First-principles data

Formula  Symmetry  Theory  Average Bader charge of Ag [e]  Average Bader charge of Mn [e]  Average Bader charge of F [e]
AgMnF6  P-1  r2SCAN+U  1.37  2.27  -0.61